* orthorhombic Cu2MgO4 [Pbcm]: r2SCAN meta-GGA calculated electronic band gap 0.7 eV
* cubic Pd2ZnAl [Fm-3m], spin-orbit: if heavy: r2SCAN meta-GGA r2SCAN electron-phonon resistivity at 300 K in the lowest-resistivity direction, including any SOC correction 7.20 micro-ohm cm, r2SCAN electrical resistivity anisotropy ratio (max/min, including any SOC correction) 1.00, electrical resistivity due to phonon scattering at 77 K in the Ziman approximation, using r2SCAN with any correction for spin-orbit interaction 1.40 micro-ohm cm, r2SCAN phonon-limited temperature coefficient of resistivity α at 300 K with any correction for spin-orbit coupling 0.351 % per K, Drude relaxation time at 300 K (r2SCAN, with any spin-orbit correction) 9.8 fs, ωp (r2SCAN + SOC correction, if any) 8.34 eV